formula; symmetry; system; method; remark; E_surf [J/m²]
rock-salt HfN; -; (0 0 1) slab, 11.3 Å thin film; PET-MAD-S 1.6 (machine-learned potential); -; 1.44
WC-type CrC; P6̄m2; (112̄0) slab, 6.7 Å thin film; optB88-vdW; doubtful: it includes the strain energy of another functional's geometry; 3.87
PtNiGeSi; Pmn2₁; (1 0 0) slab, 5.2 Å thin film; PBEsol; -; 1.61
TiCuAl2; Pmn21; (100) surface, 8.2 Å film; PET-OMAD-S (machine-learned potential); -; 1.74